Calculated properties

When the surface reaction SiH3SiH_ads → SiH3_ads + SiH_ads at the Co/Si-terminated (100) surface of CoSi is calculated with r²SCAN+rVV10//rev-vdW-DF2 (remark: not checked against measurements; the slab's lower magnetic state isn't used), the reaction energy E_rxn, non-interacting separate adsorbates is 0.19 eV.
We ran LAK ΔSCF on r²SCAN geometries on an In atom (neighbours O at 2.07, 2.10, 2.11, 2.19 and 2.23 Å; nearest metal In at 3.22 Å; 2.44 Å from the defect) at interstitial H (charge +1; as a hydroxyl; nearest metals In at 2.4 Å, Ga at 2.6 Å, In at 2.7 Å, In at 2.9 Å and Ga at 3.2 Å) in amorphous In-Ga-O with In:Ga = 3:1 (remark: not checked against measurements; a learned potential made the glass; without the cell's charged background, about 0.2 eV higher per unit of positive charge) and found that its In 3d XPS binding energy shift vs. the mean over In atoms in the defect-free film is 0.70 eV.